Simulation summary

Formula	Case	Functional	Remark	Result
a free-standing (010) film of 6 cation layers cut from polar orthorhombic (Pca21) ZrO2	polar axis c, with 1 NH3 taken up on each face per 27 Å² cell	LDA on r2SCAN+rVV10 geometries	not checked against measurements; sensitive to the arrangement of H	abs. face-to-face vacuum-level offset 0.00 eV
a free-standing (110) film of 6 cation layers cut from tetragonal (P42/nmc) HfO2	indexed on a 3.6 × 3.6 × 5.2 Å cell, with 1 × (O replaced by NH) on each face per 26 Å² cell	PBEsol on r2SCAN+rVV10 geometries	not checked against measurements; the film left that phase as it relaxed, and what it became depends on the search; sensitive to the arrangement of H	abs. face-to-face vacuum-level offset 0.00 eV
freestanding 6-cation-layer (001) slab cleaved from bulk C2/m β-Ga₂O₃	12.2 × 3.0 × 5.8 Å cell setting, 2×1 lateral supercell, uptake of 4 HF per 37 Å² of each surface	LDA on r2SCAN+rVV10 geometries	not checked against measurements; some molecules are loosely bound and turn easily; sensitive to the arrangement of H	abs. face-to-face vacuum-level offset 0.01 eV
free-standing Hf₀.₅Zr₀.₅O₂ slab (parent phase: antipolar orthorhombic Pbca, orientation: (100), cation layers: 6)	indexed using lattice parameters 10.0, 5.2 and 5.1 Å, alternating planes of hafnium and zirconium, uptake of 4 H₂O per 27 Å² cell on each face	PBEsol on r2SCAN+rVV10 geometries	not checked against measurements; some molecules are loosely bound and turn easily; sensitive to the arrangement of H	abs. face-to-face vacuum-level offset 0.01 eV
freestanding (112̄0)-oriented film of wurtzite GaN (P63mc, 10 cation layers thick)	double-sided HF adsorption, 3 per side per 29 Å² cell	LDA on r2SCAN+rVV10 geometries	not checked against measurements; some molecules are loosely bound and turn easily; sensitive to the arrangement of H	abs. face-to-face vacuum-level offset 1.28 eV
suspended 6-cation-layer-thick TiO₂ membrane cut parallel to the (112) plane of anatase (I41/amd)	double-sided NH₃ adsorption, 1 per side per 29 Å² cell	HSE06 on r2SCAN+rVV10 geometries	not checked against measurements; sensitive to the arrangement of H	abs. face-to-face vacuum-level offset 0.01 eV; ionisation potential shift relative to the clean slab (measured from the bulk valence band maximum, averaged over the two faces) -1.94 eV